Computed values

Q: What does LDA give for a PdNi(11-20) slab in #166 (film 5.3 angstroms in thickness)?
A: The magnetization M is 0.56 Bohr magnetons per atom.